DFT results

r²SCAN predicts that Tb2Ge2O7 (Fd-3m) has a G of 124 GPa and an E of 312 GPa.
r²SCAN gives BeCdSn2P4 (I-4, no. 82) a G of 41 GPa and an E of 104 GPa.